Calculated properties

Crystal  System  Functional  Remark  Dopant or impurity segregation energy, bulk Rh substitutional site as zero (negative if trapped) [eV]
fcc Rh Σ11 (113)[1-10] symmetric tilt grain boundary containing W solute  replacing the least crowded rhodium atom, one solute atom for every 0.84 nm²  r²SCAN  this method missed its lab check  0.13